Calculated properties

an N vacancy with added F near the interface of h-BN on monolayer MoS2 (1.8 Å into the h-BN from interface 1) was studied in HSE06+D3(BJ) (remark: one site in one model; includes a wider rearrangement of the stack; its depth differs with its charge; not checked against measurements), where its F binding energy vs. the free atom, positive when bound, EF at the 1L-MoS2 CBM equals 5.27 eV.
an O vacancy with added F near the interface of Al2O3 on GaN(0001) (2.7 Å into the amorphous Al2O3 from interface 1, the Ga face, (0001), of GaN against Al2O3) was studied in HISS (remark: one site in one model; the carrier is trapped on other atoms nearby; not checked against measurements), where its detachment energy of fluorine as a free atom, with the charge state staying at +1 equals 6.77 eV.
the oxygen vacancy with an added fluorine atom near the interface of Al2SiO5 deposited on GaN(0001) (depth 1.1 Å in a-Al2SiO5 from interface 2 with the N face (000-1) of GaN) was studied in HSE06 (remark: one site in one model; not checked against measurements), where its detachment energy of fluorine as a free atom, with the charge state staying at +1 equals 6.62 eV and its BE w.r.t. free F atom (positive = bound, EF at GaN CB edge) equals 5.24 eV.
Within HISS, a regular C-C bond with added F near the interface of SiO2 on the polar faces of 4H-SiC (model 4) (1.1 Å into the 4H-SiC from interface 1, the Si face, (0001), of 4H-SiC against SiO2) (remark: one site in one model; the passivant doesn't stay bonded at the defect; its depth differs with its charge; not checked against measurements) is found to have a detachment energy of fluorine as a free atom, with the charge state staying at -1 of 5.05 eV, a binding energy with respect to free atomic fluorine for a mid-gap Fermi level in 4H-SiC (positive means favourable) of 2.21 eV and a binding energy with respect to free atomic fluorine for a Fermi level at the 4H-SiC conduction-band edge (positive means favourable) of 4.05 eV.
Within HISS, the oxygen vacancy with an added fluorine atom near the interface of Al2O3 deposited on Al0.25Ga0.75N(0001) (depth 1.1 Å in a-Al2O3 from interface 2 with the N face (000-1) of Al0.25Ga0.75N) (remark: one site in one model; the defect moves or rebonds away from this site; not checked against measurements) is found to have a detachment energy of fluorine as a free atom, with the charge state staying at +1 of 7.36 eV, a binding energy relative to an isolated F atom with the Fermi level at midgap of Al0.25Ga0.75N (positive = bound) of 7.00 eV and a BE w.r.t. free F atom (positive = bound, EF at Al0.25Ga0.75N CB edge) of 4.60 eV.
an N dangling bond (backed by two Si) with added F near the interface of Si3N4 on the polar faces of GaN (2.7 Å into the amorphous Si3N4 from interface 1, the Ga face, (0001), of GaN against Si3N4) was studied in r²SCAN (remark: one site in one model; the site was built around H, so may be tight; a lower structure may be missing; the passivant doesn't stay bonded at the defect; the defect moves or rebonds away from this site; not checked against measurements), where its detachment energy of fluorine as a free atom, with the charge state staying at -1 equals 2.50 eV, its binding energy relative to an isolated F atom with the Fermi level at midgap of GaN (positive = bound) equals 2.50 eV and its BE w.r.t. free F atom (positive = bound, EF at GaN CB edge) equals 3.43 eV.
an O vacancy with added F near the interface of orthorhombic Hf0.5Zr0.5O2(100) on amorphous SiO2 (1.8 Å into the orthorhombic Hf0.5Zr0.5O2 from interface 1) was studied in r²SCAN (remark: one site in one model; not checked against measurements), where its detachment energy of fluorine as a free atom, with the charge state staying at +1 equals 7.14 eV, its detachment energy of fluorine as a free atom, with the charge state staying at 0 equals 6.16 eV and its binding energy (positive if bound) relative to a free F atom (Fermi level at the CBM of orthorhombic Hf0.5Zr0.5O2) equals 5.92 eV.
N on O's site with added F near the interface of amorphous SiO2 on amorphous InGaZnO4 (3.0 Å into the amorphous InGaZnO4 from interface 1) was studied in r²SCAN (remark: one site in one model; includes a wider rearrangement of the stack; an unsure charge correction; its depth differs with its charge; not checked against measurements), where its detachment energy of fluorine as a free atom, with the charge state staying at +5 equals 0.82 eV, its detachment energy of fluorine as a free atom, with the charge state staying at +4 equals 5.41 eV, its detachment energy of fluorine as a free atom, with the charge state staying at +3 equals 4.00 eV, its detachment energy of fluorine as a free atom, with the charge state staying at +2 equals 4.52 eV, its fluorine binding energy (positive when bound, relative to the free atom) for EF at the top of the valence band of amorphous InGaZnO4 equals 3.06 eV and its detachment energy of fluorine as a free atom when the Fermi level lies at midgap of amorphous InGaZnO4 equals 3.81 eV.
Within HISS, an O vacancy with added F near the interface of Al2O3 on InP(001) terminated by In (0.1 Å into the amorphous Al2O3 from interface 1, the upper cation-terminated (001) face of InP against Al2O3) (remark: one site in one model; includes a wider rearrangement of the stack; not checked against measurements) is found to have a detachment energy of fluorine as a free atom, with the charge state staying at +1 of 7.15 eV, a detachment energy of fluorine as a free atom, with the charge state staying at 0 of 5.55 eV, a detachment energy of fluorine as a free atom, with the charge state staying at -1 of 5.46 eV, a binding energy relative to an isolated F atom with the Fermi level at midgap of InP (positive = bound) of 6.70 eV and a BE w.r.t. free F atom (positive = bound, EF at InP CB edge) of 5.84 eV.